DFT (r2SCAN) gives the (100) surface of Hf2Zr2C3 (C2/m) (ending in HfZr over 2 C) an E_vac − E_F of 4.61 eV. r2SCAN with HSE06 band edges predicts that interstitial Cu in beta-K2CO3 has a (-1/+1) CTL above the VBM of 3.74 eV and a (-1/+1) CTL below the CBM of 2.05 eV. hybrid DFT (HSE06) gives a vacancy-ordered double perovskite SnCs2Cl6(331) slab (outermost layer 2 Cl, subsurface CsCl, from the bulk band edges) an electron affinity of 4.22 eV. hybrid DFT (HSE06) predicts that the (010) surface of Pb3ZrTi2O9 (Pmm2) (ending in half a plane of PbO over TiO2, PbO and ZrO2, from the bulk band edges) has a VBM depth below vacuum of 5.69 eV. DFT (r2SCAN) gives a random solid solution of Sc(NixPd1−x)2Sn (x = 0.25) (No. 225) an energy of mixing of 14.4 meV/atom, an interaction parameter Ω of 0.154 eV per shared site, a density ρ of 8.67 g cm⁻³ and a (V − V_Vegard)/V_Vegard of 0.4 %. r2SCAN with HSE06 band edges gives Zn-site Mn in Zn4SeS3 (No. 215) a number of singly occupied orbitals in the +1 charge state of 4 and a number of singly occupied orbitals in the 0 charge state of 5. r2SCAN with HSE06 band edges predicts that interstitial H in wolframite-type TaGaO4 (No. 13) (in the growth that favours it most) (remark: further charges may be stable) has a formation energy at the VBM for charge state +1 of -2.54 eV, a formation energy at the VBM for charge state 0 of 1.99 eV and a formation energy at the VBM for charge state -1 of 7.14 eV. r2SCAN+rVV10 predicts that a CoGeTe3(0001) slab (No. 148) (outermost layer 3 Te, subsurface Ge, from the bulk band edges) has a VBM depth below vacuum of 4.91 eV.